First-principles data

2H-WS2 in P63/mmc, K on W's site; DD-RSH-CAM; d_min(K–S), q = 0: 2.58 Å; K off-site displacement, q = 0: 0.47 Å; d_min(K–S), q = -1: 2.62 Å; K off-site displacement, q = -1: 0.26 Å; d_min(K–S), q = -2: 2.65 Å; K off-site displacement, q = -2: 0.03 Å